Calculated properties

PBE0-D3(BJ)//ωB97X-D3(BJ) run on the gas-phase dissociative ionization e⁻ + Rh(MeCp) → Rh⁺ + MeCp + 2 e⁻ (remark: not checked against measurements; an atom's spin-orbit lowering may be too small) finished: thermochemical reaction threshold ΔE(0 K) = 10.50 eV
ωB97M-V//ωB97X-D3(BJ) run on ion-pair production in the gas phase (e + RuFCl₃ → RuFCl₂⁺ + Cl⁻ + e) (remark: not checked against measurements; a ground state's spin is unsure) finished: thermochemical reaction threshold ΔE(0 K) = 8.70 eV
ωB97M-V//ωB97X-D3(BJ) run on dissociative ionization of gaseous V(OH)₄ to V(OH)₃⁺ + OH + 2e⁻ by electron impact (remark: not checked against measurements) finished: thermochemical reaction threshold ΔE(0 K) = 11.49 eV
ωB97M-V//ωB97X-D3(BJ) run on the gas-phase ion-pair formation e⁻ + MoO2(NH2)2 → MoO2(NH2)⁺ + NH2⁻ + e⁻ (remark: not checked against measurements) finished: thermochemical reaction threshold ΔE(0 K) = 11.66 eV
PBE0-D3(BJ)//ωB97X-D3(BJ) run on gas-phase dissociative electron attachment e⁻ + HfCl4(OMe2) → HfCl4⁻ + Me2O (remark: not checked against measurements) finished: thermochemical reaction threshold ΔE(0 K) = -0.43 eV
B2GP-PLYP-D3(BJ)//ωB97X-D3(BJ) run on gas-phase dissociative electron attachment e⁻ + P(OEt)2 → P(OEt) + OEt⁻ (remark: not checked against measurements) finished: thermochemical reaction threshold ΔE(0 K) = 1.93 eV
r²SCAN-D4//ωB97X-D3(BJ) run on F⁻ production by DEA to gas-phase GeF₂(OH) with GeF(OH) as the neutral fragment (remark: not checked against measurements) finished: thermochemical reaction threshold ΔE(0 K) = -0.14 eV
B2GP-PLYP-D3(BJ)//ωB97X-D3(BJ) run on gas-phase dissociative ionization e⁻ + B(NMe3) → B⁺ + NMe3 + 2 e⁻ (remark: not checked against measurements) finished: thermochemical reaction threshold ΔE(0 K) = 9.37 eV
CCSD(T)//ωB97X-D3(BJ) run on gas-phase EI fragmentation pathway RuS₂ + e⁻ → RuS + S⁺ + 2e⁻ (remark: not checked against measurements; some of this molecule's thresholds have a large triples correction; a ground state's spin is unsure) finished: thermochemical reaction threshold ΔE(0 K) = 14.10 eV
B2GP-PLYP-D3(BJ)//ωB97X-D3(BJ) run on gas-phase EI fragmentation pathway CrO₂F + e⁻ → CrO₂ + F⁺ + 2e⁻ (remark: not checked against measurements; the double hybrid and the other functionals disagree; spin-contaminated) finished: thermochemical reaction threshold ΔE(0 K) = 20.70 eV
r²SCAN-D4//ωB97X-D3(BJ) run on gas-phase dissociative electron attachment e⁻ + HfCpBr → HfCp + Br⁻ (remark: not checked against measurements; a ground state's spin is unsure) finished: thermochemical reaction threshold ΔE(0 K) = 1.60 eV
ωB97M-V//ωB97X-D3(BJ) run on gas-phase dissociative ionization e⁻ + BCl(NMe2) → BCl⁺ + NMe2 + 2 e⁻ (remark: not checked against measurements) finished: thermochemical reaction threshold ΔE(0 K) = 13.49 eV